Computed values

| crystal | space group | theory | remark | result |
|---|---|---|---|---|
| copper zinc silicon selenide (Cu2ZnSiSe4) | Pmn21 | DFT-r2SCAN | signs depend on the cell's orientation | d33 (SHG) 43.1 pm/V; d32 (SHG) -10.4 pm/V; d31 (SHG) -2.08 pm/V |
| SnGeSe2 | Pmc21 | DFT-r2SCAN | signs depend on the cell's orientation | d32 (SHG) 32.7 pm/V; d31 (SHG) 25.2 pm/V; d33 (SHG) 4.73 pm/V |
| Al2GeTe | I-42d | DFT-r2SCAN | signs depend on the cell's orientation | d14 (SHG) -71.2 pm/V |
| ordered PbZr0.75Ti0.25O3 | P1 | DFT-r2SCAN | signs depend on the cell's orientation | d14 (SHG) -0.77 pm/V; d23 (SHG) -0.43 pm/V; d12 (SHG) -0.27 pm/V; d13 (SHG) -0.26 pm/V |
| ordered HgGe0.5Si0.5P2 | I-4 | DFT-r2SCAN | signs depend on the cell's orientation | d14 (SHG) 186 pm/V; d31 (SHG) -19.7 pm/V |
| BaCu2SiSeS3 | P1 | DFT-r2SCAN | signs depend on the cell's orientation | d12 (SHG) 3.67 pm/V; d14 (SHG) -0.92 pm/V; d33 (SHG) -0.42 pm/V; d32 (SHG) 0.17 pm/V |
| rubidium pentasulfide (Rb2S5) | P212121 | DFT-r2SCAN | signs depend on the cell's orientation | d14 (SHG) -2.10 pm/V |
| Rb2LiAsO4 | Cmc21 | DFT-r2SCAN | signs depend on the cell's orientation | d31 (SHG) 1.09 pm/V; d33 (SHG) -0.87 pm/V; d32 (SHG) -0.34 pm/V |
| CaAl2SiO6 | Cc | DFT-r2SCAN | signs depend on the cell's orientation | d11 (SHG) 0.66 pm/V; d31 (SHG) 0.40 pm/V; d12 (SHG) -0.16 pm/V; d32 (SHG) -0.15 pm/V; d13 (SHG) -0.08 pm/V; d33 (SHG) -0.08 pm/V |
| PbB4O7 | Pmn21 | DFT-r2SCAN | signs depend on the cell's orientation | d33 (SHG) 2.14 pm/V; d32 (SHG) -1.54 pm/V; d31 (SHG) -1.51 pm/V |
| lanthanum heptatantalate (LaTa7O19) | P-6c2 | DFT-r2SCAN | signs depend on the cell's orientation | d22 (SHG) -0.44 pm/V |
| La3Si2O7Cl3 | P21 | DFT-r2SCAN | signs depend on the cell's orientation | d16 (SHG) -1.37 pm/V; d14 (SHG) 0.44 pm/V; d23 (SHG) 0.27 pm/V; d22 (SHG) -0.23 pm/V |
| Bi3W2SbO12 | P1 | DFT-r2SCAN | signs depend on the cell's orientation | d22 (SHG) 11.2 pm/V; d16 (SHG) 6.02 pm/V; d23 (SHG) 5.90 pm/V; d11 (SHG) -2.35 pm/V; d33 (SHG) -1.45 pm/V; d13 (SHG) -0.55 pm/V |
| ordered W0.5Mo0.5Se2 | Cmm2 | DFT-r2SCAN | signs depend on the cell's orientation | d31 (SHG) 10.5 pm/V; d33 (SHG) -6.88 pm/V; d32 (SHG) -2.44 pm/V |
| ordered Ge0.125Si0.875O2 | P3121 | DFT-r2SCAN | signs depend on the cell's orientation | d11 (SHG) 0.48 pm/V |
| RhSbSe | P213 | DFT-r2SCAN | signs depend on the cell's orientation | d14 (SHG) -15.4 pm/V |
| defect chalcopyrite mercury gallium telluride | I-4 | DFT-r2SCAN | signs depend on the cell's orientation | d14 (SHG) 139 pm/V; d31 (SHG) -31.3 pm/V |
| ZrPtGe | F-43m | DFT-r2SCAN | signs depend on the cell's orientation | d14 (SHG) -110 pm/V |
| SrScPO | Pmc21 | DFT-r2SCAN | signs depend on the cell's orientation | d33 (SHG) -28.0 pm/V; d32 (SHG) -5.12 pm/V; d31 (SHG) 0.09 pm/V |
| Ta12MoO33 | C2 | DFT-r2SCAN | signs depend on the cell's orientation | d23 (SHG) 0.67 pm/V; d16 (SHG) -0.67 pm/V; d14 (SHG) -0.09 pm/V; d22 (SHG) -0.02 pm/V |
| W2MoSe2S4 | P3m1 | DFT-r2SCAN | signs depend on the cell's orientation | d33 (SHG) -4.47 pm/V; d22 (SHG) 2.72 pm/V; d31 (SHG) 2.15 pm/V |
| orthorhombic potassium thioantimonate | - | DFT-r2SCAN | signs depend on the cell's orientation | d31 (SHG) 11.8 pm/V; d32 (SHG) -8.85 pm/V; d33 (SHG) 1.74 pm/V |
| SrAs2O4 | C2 | DFT-r2SCAN | signs depend on the cell's orientation | d22 (SHG) 1.04 pm/V; d16 (SHG) -0.38 pm/V; d14 (SHG) -0.07 pm/V; d23 (SHG) -0.06 pm/V |
| bismuth magnesium titanate (Bi2MgTiO6) | R3 | DFT-r2SCAN | signs depend on the cell's orientation | d33 (SHG) -8.82 pm/V; d31 (SHG) -6.55 pm/V; d11 (SHG) -2.19 pm/V; d22 (SHG) 1.53 pm/V |
| Ca2La2MgTi3O12 | P1 | DFT-r2SCAN | signs depend on the cell's orientation | d11 (SHG) -5.85 pm/V; d22 (SHG) -2.68 pm/V; d32 (SHG) -1.54 pm/V; d31 (SHG) 1.22 pm/V; d13 (SHG) -0.96 pm/V; d23 (SHG) -0.68 pm/V |
| In2S3 | I41md | DFT-r2SCAN | signs depend on the cell's orientation | d33 (SHG) 8.69 pm/V; d31 (SHG) -2.05 pm/V |
| YScV2O8 | I-4m2 | DFT-r2SCAN | signs depend on the cell's orientation | d31 (SHG) -1.92 pm/V |
| strontium aluminate (SrAl2O4) | P63 | DFT-r2SCAN | signs depend on the cell's orientation | d33 (SHG) -0.13 pm/V; d31 (SHG) 0.02 pm/V |
| Sr2ZnGe2O7 | P-421m | DFT-r2SCAN | signs depend on the cell's orientation | d14 (SHG) 0.08 pm/V |
| Cs4SrSn3Se9 | R3 | DFT-r2SCAN | signs depend on the cell's orientation | d33 (SHG) -28.7 pm/V; d22 (SHG) 15.3 pm/V; d31 (SHG) 9.36 pm/V; d11 (SHG) -6.16 pm/V |
| zinc metatitanate (ZnTiO3) | Cmc21 | DFT-r2SCAN | signs depend on the cell's orientation | d33 (SHG) -13.6 pm/V; d32 (SHG) -2.49 pm/V; d31 (SHG) -1.28 pm/V |
| Ca4MgAl2Si3O14 | P1 | DFT-r2SCAN | signs depend on the cell's orientation | d16 (SHG) -0.08 pm/V; d11 (SHG) 0.07 pm/V; d32 (SHG) 0.07 pm/V; d31 (SHG) -0.04 pm/V |